Simulation summary

Pt2I3Br2Cl [P1]
functional: r2SCAN meta-GGA
mean separation ⟨d⟩ between chlorine and its 2 closest neighbors: 2.692 Å